{"compound": "a-HfO2 with an OH site density of 6.7 sites/nm²", "system": "reaction CoCp(CO)2 → Co(C5H5)(CO)* + CO (CoCp(CO)2 = dicarbonyl(cyclopentadienyl)cobalt), 1.19 nm² cell, gas at 10 Pa", "method": "transition-state theory on HSE06-D3(BJ)//r2SCAN+rVV10", "remark": "not checked against measurements; one patch of a glass that a learned potential made; other bonds change too", "Arrhenius activation energy of desorption of the gaseous product (250 °C) [eV]": 0.18, "log10 of the rate constant of desorption of the gaseous product in s⁻¹ (250 °C)": 12.9}
{"compound": "SiO2 (amorphous, dried, strained exposed Si, 1.4 free OH/nm²)", "system": "tetrakis(dimethylamido)hafnium adsorbed on a full inhibitor layer of aniline (bound by aniline → C6H6N* + H*; 1.4 per nm²), 1.45 nm² cell, gas at 10 Pa", "method": "transition-state theory on HSE06-D3(BJ)//r2SCAN+rVV10", "remark": "not checked against measurements; one patch of a glass that a learned potential made; the slab has a lower form; with estimated vibrations", "log10 of the equilibrium fractional coverage by the intact molecule, ignoring reactions (250 °C)": -1.6}
{"compound": "bare W(110) slab", "system": "reaction [C4H9S]* + AlMe2(OiPr) → Me* + [C4H9S]AlMe(OiPr) (AlMe2(OiPr) = isopropoxodimethylaluminium) at a full inhibitor layer of butanethiol (bound by BuSH → C4H9S* + ½ H2; 6.1 per nm²), less one molecule per cell,, 1.48 nm² cell", "method": "r2SCAN+rVV10", "remark": "not checked against measurements; the reference layer relaxed to a lower form", "reaction energy (from the separated reactants to the separated products) [eV]": 1.69}
{"compound": "clean (100) surface of TiN", "system": "reaction Ru(EtCp)(NC4H4) → Ru(NC4H4)* + EtCp* (Ru(EtCp)(NC4H4) = (ethylcyclopentadienyl)(pyrrolyl)ruthenium), 1.16 nm² cell", "method": "rev-vdW-DF2//r2SCAN+rVV10", "remark": "not checked against measurements", "reaction energy (from the separated reactants to the adsorbed products) [eV]": -1.30}